Calculated properties

At the rev-vdW-DF2 level, the band of the bend of NH bonded to two Si (the lower in wavenumber of 2 such; one mode per cell) at the reacting site after the step N-H* + SiHCl3 → N-SiHCl2* + HCl on β-Si3N4(0001) with 6.0 NH2 and 6.0 NH per nm² (1.5 nm² cell) (remark: such values missed their lab check in r2SCAN+rVV10; the product may have lower forms) shows a ν̃_harm of 919 1/cm.
At the transition-state theory on r²SCAN+rVV10 level, a single Na adatom on Ge(100)-(2×1), with one H on each dimer atom (remark: this method missed its lab check on barriers; it lies within the top layers, so is no ordinary adatom; may depend on the cell and k-mesh) shows a rate constant k_hop(25 °C) per path, second easiest direction of 1.3e+06 s⁻¹, a rate constant k_hop(100 °C) per path, second easiest direction of 1.9e+07 s⁻¹, a rate constant k_hop(250 °C) per path, second easiest direction of 4.4e+08 s⁻¹ and a rate constant k_hop(400 °C) per path, second easiest direction of 2.5e+09 s⁻¹.
At the r²SCAN-D4/SMD//B3LYP-D4 level, neutral Ti–O bond hydrolysis in TiF3–OTi(OH)3 (TiO2 cluster model) in water (hydrolysis in pure water, 3 additional explicit water molecules) (remark: this method missed its lab check; includes the metal's uptake of water; the metal may hold too few waters; forms with a further bridge, which can be much lower, were left out) shows a Gibbs free energy of the reactant complex relative to the separated reactants at 25 °C of -53.3 kJ mol⁻¹, a Gibbs energy of activation Δ‡G from separated reactants (titanium–oxygen bond cleavage, T = 25 °C) of -6.0 kJ mol⁻¹ and a G_rel of the product complex (25 °C, reference: infinitely separated reactants) of -20.5 kJ mol⁻¹.
According to ωB97X-D3(BJ), gaseous ScCl3(PMe3)⁺ (doublet, cation of: trichloro(trimethylphosphine)scandium) has a centre-to-ligand Sc–Cl distance of 2.270 Å, a R_Sc–P of 3.023 Å, a θ(Cl–Sc–Cl) of 113 degrees and a θ(Cl–Sc–P) of 75 degrees.
According to ωB97M-V//ωB97X-D3(BJ), gaseous CoCp(vtms)⁻ (anion of: (cyclopentadienyl)(vinyltrimethylsilane)cobalt) has a spin multiplicity of the lowest electronic state of 2.
According to rev-vdW-DF2, CH3N(CH3)CH2CH(a) → CH3N(CH3)CHCH(a) + H(a) on the Al-terminated (100) face of NiAl (remark: not checked against measurements) has a reaction energy with each species adsorbed separately of -0.37 eV.
According to G0W0@ωB97X-D3(BJ)//ωB97X-D3(BJ), gaseous Se(NEt2)(OH) (name: (diethylamido)(hydroxo)selenium) has a BE of occupied level 7 (levels counted from the highest, degeneracies grouped) of 13.0 eV, a BE of occupied level 8 (levels counted from the highest, degeneracies grouped) of 13.3 eV, a BE of occupied level 9 (levels counted from the highest, degeneracies grouped) of 13.9 eV, a BE of occupied level 10 (levels counted from the highest, degeneracies grouped) of 14.5 eV, a BE of occupied level 11 (levels counted from the highest, degeneracies grouped) of 15.7 eV and a BE of occupied level 12 (levels counted from the highest, degeneracies grouped) of 16.3 eV.
According to HSE06 on r²SCAN geometries, Sn on Ga's site at the As core of the perfect 60° dislocation in gallium arsenide [F-43m] (Burgers vector 1/2⟨110⟩, line along ⟨110⟩, glide plane (111), core structure: glide set, with a 5/7 ring and a single period, one defect per 16.0 Å of line) (remark: the same calculation in r2SCAN missed its lab check in Si; includes the potential of a charged line, which depends on the cell) has an E_b to the dislocation (q = +1, E_b > 0 attractive) of 0.25 eV.
According to PBEsol on r²SCAN geometries, vacancy-mediated migration of niobium in vanadium aluminum carbide [P6_3/mmc] (on the Al sublattice, in a pair with one Al vacancy) (remark: not checked against measurements; activation energies built on it missed their lab check) has an activation energy for migration within the (001) plane of 1.05 eV and a maximum saddle-point energy of the dopant-moving jumps, with the lowest dopant–vacancy pair as zero of 1.05 eV.
At the rev-vdW-DF2 level, CNH adsorbed on Si-terminated IrSi(011) (axes b < a < c) precovered with 15.3 Si per nm² (1.57 nm² cell) (remark: the surface itself rearranges; an adsorbed state may be short-lived; the layer is metastable) shows a minimum bond length from adsorbed-species carbon to surface silicon of 1.84 Å, a minimum bond length from adsorbed-species nitrogen to surface silicon of 1.83 Å, an intramolecular C–N bond length of the adsorbed species of 1.35 Å and an intramolecular N–H bond length of the adsorbed species of 1.03 Å.
At the rev-vdW-DF2 on r²SCAN+rVV10 geometries level, one N atom on free-standing monolayer 1H-WS2 with one S vacancy in the upper face (remark: r2SCAN+rVV10 missed the one such barrier measured; a lower path may be missing; partly strain, at r2SCAN+rVV10's lattice constant) shows an energy at the translocation transition state referenced to the gas-phase atom of 0.87 eV, an energy at the through-sheet transition state with respect to half a N2 molecule of 5.99 eV and a penetration TS energy referenced to an adatom on the defect-free sheet of 2.11 eV.
According to PBEsol on r²SCAN geometries, Ru_Si in trimolybdenum silicide [Pm-3n] (chemical potentials bounded by the elemental phases or spontaneous vacancy formation, competing compounds not considered) (remark: not checked against measurements) has a solution energy of Ru under Mo-rich conditions, relative to bulk Ru of 0.48 eV and a solution energy of Ru under Si-rich conditions, relative to bulk Ru of 1.96 eV.